DFT results

We ran PBE0-D3(BJ)/SMD//B3LYP-D4 on the scission by HF(aq) with CH3COOH(aq) of the Si–N bond in the Si(NH2)2(OH)-NHSiH3 cluster model of SiN_x (microsolvated by 3 additional H2O, c(preassociated etchant) = 1 mol/L, associative path) (remark: this method missed its lab check) and found that its ΔG(isolated reactants → TS4 with 2 H transfers) at 25 °C is -9.0 kJ/mol, its Gibbs free energy change from the separated reactants to the fourth intermediate (an adduct) at 25 °C is -77.2 kJ/mol, its relative free energy ΔG of the Si–N bond-breaking transition state TS5 at 25 °C (separated reactants taken as zero) is -54.0 kJ/mol and its relative free energy of the product complex (PC) at 25 °C, with the sum of the isolated reactants set to zero is -93.6 kJ/mol. When the aqueous cleavage of the Sb-O bond of Sb(OH)2-OSb(OH)2 (a cluster model of the native oxide of a III-V compound of Sb) by F⁻ (3 additional explicit water molecules, 1 M etchant, associative mechanism) is calculated with LC-ωPBE-D3(BJ)/SMD//B3LYP-D4 (remark: this method missed its lab check; no saddle was found, so a constrained structure stands in for it; in ωB97M-V/SMD it lies below a neighboring minimum, so is no barrier from that side), the TS4 Gibbs energy ΔG referenced to the separate reactants at 25 °C (Sb–O bond rupture) is 54.4 kJ/mol.